[r2SCAN] KHo(CO3)2 (C2/c): volume = 12.8 Å³/atom
[r2SCAN] AuCu3-type LaTl3: electron phonon coupling lambda = 0.61, three lowest branches share of lambda = 31 %, superconducting temperature = 1.2 K, superconducting temperature anisotropic = 1.3 K, superconducting temperature by McMillan's formula = 1.4 K, superconducting temperature by Allen and Dynes formula = 1.4 K; vs measured: superconducting temperature 1.63 K (AuCu3 type)
[r2SCAN] Cu3Al (P63/mmc): phonon-limited resistivity at 300 K = 4.3 μΩ cm
[r2SCAN+rVV10] ZrS2 (zirconium sulfide) (R-3m): vibrational free energy (50 K) = 40 meV/atom, vibrational free energy (100 K) = 38 meV/atom, vibrational free energy (200 K) = 23 meV/atom, vibrational free energy (298 K) = -1 meV/atom, vibrational free energy (600 K) = -116 meV/atom, vibrational free energy (1000 K) = -328 meV/atom
[r2SCAN+rVV10] Ag2ZnSiTe4 (I-42m): vibrational free energy (50 K) = 22 meV/atom, vibrational free energy (100 K) = 15 meV/atom, vibrational free energy (200 K) = -14 meV/atom, vibrational free energy (298 K) = -53 meV/atom, vibrational free energy (600 K) = -219 meV/atom, vibrational free energy (1000 K) = -498 meV/atom
[r2SCAN] NdPt5 (P6/mmm): plasma energy (a) = 4.6 eV, plasma energy (c) = 6.3 eV
[r2SCAN+rVV10] La3CuSiSe7 (P6_3), temp. 300 K: cubic forces at classical thermal displacements percent of harmonic = 17, four phonon percent of heat carrying phonons scattering = 5, tunnelling percent of conductivity = 8
[r2SCAN] RbGaH2 (rubidium gallium hydride) (Pnma): isochoric specific heat at 298 K = 0.420 J/(g K)
[r2SCAN+U] β-KCeF4: highest phonon frequency = 418 cm-1, highest longitudinal phonon frequency at gamma = 416 cm-1, mean phonon frequency = 216 cm-1, Debye temperature of the mean phonon frequency = 414 K, widest phonon gap = 0 cm-1, zero point energy = 40.1 meV/atom
[r2SCAN] olivine-type Mg2SnS4: strongest infrared line = 241 cm-1, strongest infrared line's intensity = 498 km/mol, total infrared intensity = 2955 km/mol, highest polar longitudinal frequency = 421 cm-1
[r2SCAN+U] Ba2VO4 (barium vanadium oxide) (I4/mmm) (remark: has imaginary modes; without LO-TO splitting): top optical phonon = 566 cm-1
[HSE06] Ca3Si2O7 (P2_1/c), O 1s core level: binding energy from the valence band top = 527.12 eV
[r2SCAN+U+rVV10] quadruple perovskite Cs4Bi2MnCl12: vibrational free energy (50 K) = 19 meV/atom, vibrational free energy (100 K) = 11 meV/atom, vibrational free energy (200 K) = -20 meV/atom, vibrational free energy (298 K) = -62 meV/atom, vibrational free energy (600 K) = -236 meV/atom, vibrational free energy (1000 K) = -527 meV/atom
[r2SCAN] YSc4O (yttrium scandium oxide) (Cmcm): root mean square Fermi speed = 0.22 ×10⁶ m/s, coupling weighted logarithmic mean phonon energy = 16 meV, coupling weighted root mean square phonon energy = 20 meV, lambda times mean square phonon energy = 180 meV², phonon energy below which half of lambda lies = 17 meV, highest phonon energy = 46 meV
[r2SCAN] LuNbO4 (lutetium niobium oxide) (P2/c), temp. 300 K: lattice thermal conductivity (a) = 6.0 W/(m K), lattice thermal conductivity (b) = 4.5 W/(m K), lattice thermal conductivity (c) = 6.5 W/(m K)
[r2SCAN] Sc3TaO7 (C2221) (remark: signs depend on the cell's orientation): second-harmonic coefficient (d14) = 0.19 pm/V
[r2SCAN] Ge3P4 (P-43m): rms displacement along one axis at 0 K (Ge) = 0.041 Å, rms displacement along one axis at 0 K (P) = 0.050 Å
[r2SCAN] Dy3CuSiSe7 (P6_3): mean longitudinal polar phonon = 22 meV
[PBEsol + SOC] NaPt3B (sodium platinum boride) (P6/mmm): superconducting temperature at other mu star (0.10) = 0.00 K, superconducting temperature at other mu star (0.16) = 0.00 K
[r2SCAN + SOC] In2SiTe (I-42d) (remark: The undoped crystal's own electrons and holes change the coefficient by 10 μV/K or more up to 10¹⁸ per cm³ at 900 K, and the second set's often at heavier doping and lower temperature too. Those values hang on the gap, and on giving electrons and holes the same relaxation time. r2SCAN usually makes a gap too narrow. HSE06 gives these bands a gap of 0.98 eV): undoped Seebeck coefficient with scattering by density of states (600 K) = -611 μV/K, undoped Seebeck coefficient with scattering by density of states (900 K) = -408 μV/K
[r2SCAN] 1T-ZrSe2 (P-3m1), Se 3d core level, reference: 2H-NbSe2, in space group 194: binding energy from the valence band top = 53.18 eV, binding energy shift = 0.08 eV, initial state part of the shift = -0.42 eV, screening part of the shift = 0.50 eV
[HSE06 + SOC] cubic Rb2TeI6, holes: highest power factor over relaxation time (300 K) = 15 ×10¹⁰ W/(m K² s), highest power factor over relaxation time (600 K) = 25 ×10¹⁰ W/(m K² s), highest power factor over relaxation time (900 K) = 29 ×10¹⁰ W/(m K² s)
[r2SCAN] KSr(CO3)F (P-6m2): elastic constant (C11) = 91.3 GPa, elastic constant (C12) = 41.5 GPa, elastic constant (C13) = 19.1 GPa, elastic constant (C33) = 109 GPa, elastic constant (C44) = 16.1 GPa
[HSE06 + SOC] Cs2PdH4 (cesium palladium hydride) (P4_2/mnm), electrons: Seebeck coefficient at 900 K (doping 1e+18 per cm³) = -730 μV/K, Seebeck coefficient at 900 K (doping 1e+19 per cm³) = -532 μV/K, Seebeck coefficient at 900 K (doping 1e+20 per cm³) = -336 μV/K, Seebeck coefficient at 900 K (doping 1e+21 per cm³) = -155 μV/K
[r2SCAN] L10 TiGa: superconducting temperature at other mu star (0.10) = 0.30 K, superconducting temperature at other mu star (0.16) = 0.00 K
[r2SCAN] BaSr2Ge3O9 (P-1): rms displacement at 298 K (Ba, a) = 0.127 Å, rms displacement at 298 K (Ba, b) = 0.112 Å, rms displacement at 298 K (Ba, c) = 0.084 Å, rms displacement at 298 K (Sr, a) = 0.092 Å, rms displacement at 298 K (Sr, b) = 0.090 Å, rms displacement at 298 K (Sr, c) = 0.088 Å
[r2SCAN] MgSb2O6 (P4_2/mnm): static permittivity = 10.0
[r2SCAN and HSE06] CdCr2Se4 spinel: electronic permittivity = 8.77, ionic permittivity = 2.58, refractive index = 2.96, birefringence = 0.000, reflectance below the gap = 0.245, electronic polarisability = 27.2 Å³ per formula unit; vs measured: electronic permittivity 9 (spinel, 79 K), refractive index 3.02 (spinel, 298 K)
[r2SCAN + SOC] Ag5PS4Cl2 (Amm2), electrons: Seebeck coefficient at 600 K (doping 1e+18 per cm³) = -414 μV/K, Seebeck coefficient at 600 K (doping 1e+19 per cm³) = -223 μV/K, Seebeck coefficient at 600 K (doping 1e+20 per cm³) = -76 μV/K
[r2SCAN + SOC] IrP2 (iridium phosphide) (P2_1/c) (remark: The undoped crystal's own electrons and holes change the coefficient by 10 μV/K or more up to 10¹⁹ per cm³ at 900 K, and the second set's often at heavier doping and lower temperature too. Those values hang on the gap, and on giving electrons and holes the same relaxation time. r2SCAN usually makes a gap too narrow. HSE06 gives these bands a gap of 1.17 eV): undoped Seebeck coefficient (600 K) = 272 μV/K, undoped Seebeck coefficient (900 K) = 206 μV/K
[r2SCAN+U and PBEsol+U] Bi12MnO20 (bismuth manganese oxide) (C2): elastic constant (C44) = 25.4 GPa, elastic constant (C55) = 44.0 GPa, elastic constant (C66) = 24.5 GPa, elastic constant (C15) = 0.7 GPa, elastic constant (C25) = -4.0 GPa, elastic constant (C35) = 0.5 GPa
[r2SCAN] δ-Y2S3: highest polar longitudinal frequency = 365 cm-1